First-principles data

beta-Ga2O3 in C2/m, Pt on Ga's site, on the 4i site with 6 O neighbours at a mean 2.00 Å, in the growth that favours it most, with chemical potentials relative to the elements of 0 eV for Pt and -3.57 eV for Ga | r²SCAN with HSE06 band edges (remark: not checked against measurements) | formation energy with Fermi level at valence band top (charge +2) -2.53 eV | formation energy with Fermi level at valence band top (charge +1) -1.98 eV | formation energy with Fermi level at valence band top (charge -1) 5.72 eV | formation energy with Fermi level in mid gap 0.12 eV
3R-MoS2, titanium atom occupying a molybdenum lattice site, optimal growth conditions for doping, Ti at -3.15 eV and Mo at -1.56 eV on a chemical-potential scale where the pure elements are 0 | r²SCAN+rVV10 with HSE06 band edges (remark: not checked against measurements) | formation energy with Fermi level at valence band top (charge -1) 1.31 eV | formation energy with Fermi level at valence band top (charge -2) 2.07 eV | formation energy with Fermi level in mid gap 0.59 eV
alpha-Al2O3 in R-3c, #167, sodium atom occupying an aluminum lattice site, optimal growth conditions for doping, Na at -2.44 eV and Al at -6.62 eV on a chemical-potential scale where the pure elements are 0 | r²SCAN with HSE06 band edges + a polaron self-interaction correction (remark: not checked against measurements) | formation energy with Fermi level at valence band top (charge -1) 6.06 eV
ferroelectric orthorhombic ZrO2, platinum interstitial, dopant-favourable growth limit, μ_Pt − μ_Pt(elemental) = 0 eV | r²SCAN with HSE06 band edges (remark: a lower state may be missing; the guest may have taken a host atom's site; not checked against measurements) | formation energy with Fermi level at valence band top (charge -2) 13.43 eV
FeSi-type RuSi in P213, #198, iron interstitial, dopant-favourable growth limit, μ_Fe − μ_Fe(elemental) = -0.04 eV | r²SCAN with HSE06 band edges (remark: an unsure finite-size correction; a lower state may be missing; the defect may not keep this charge in a larger cell; not checked against measurements) | formation energy with Fermi level at valence band top (charge -3) 6.48 eV | formation energy with Fermi level at valence band top (charge -4) 7.14 eV
yttrium aluminum garnet (Al5Y3O12), tin atom occupying an aluminum lattice site, Wyckoff position 16a, coordinated by 6 O at 1.92 Å on average, μ_Sn = 0 eV and μ_Al = 0 eV referenced to the pure elements | r²SCAN with HSE06 band edges (remark: not checked against measurements) | formation energy with Fermi level at valence band top (charge +1) 0.94 eV | formation energy with Fermi level at valence band top (charge -1) 11.86 eV | formation energy with Fermi level in mid gap 4.07 eV
Si2ON2 in Cmc21, Bi on Si's site, in the growth that favours it most, with chemical potentials relative to the elements of 0 eV for Bi and -1.69 eV for Si | r²SCAN with HSE06 band edges (remark: not converged with the cell's size; not checked against measurements) | formation energy with Fermi level at valence band top (charge +1) 4.75 eV | formation energy with Fermi level at valence band top (charge -1) 9.06 eV | formation energy with Fermi level at valence band top (charge -2) 15.07 eV | formation energy with Fermi level in mid gap 5.75 eV
HfZrO4 in P21, Ta on Zr's site, an ordered alloy, in the growth that favours it most, with chemical potentials relative to the elements of -0.09 eV for Ta and -2.66 eV for Zr | r²SCAN with HSE06 band edges (remark: not checked against measurements) | formation energy with Fermi level at valence band top (charge +1) -3.87 eV | formation energy with Fermi level at valence band top (charge 0) 0.75 eV | formation energy with Fermi level at valence band top (charge -1) 5.68 eV | formation energy with Fermi level in mid gap -1.01 eV